Mo diffusion in bulk hcp Ru; GGA-PBEsol (remark: the same calculation in r2SCAN missed its lab check); Mo_Ru–V_Ru pair migration barrier: 2.52 eV